DFT results

When Co2 Ni3 Pt1 (0001) in R-3m (12.4 Å film) is calculated with hybrid DFT (HSE06), the calculated band gap is 0.00 eV.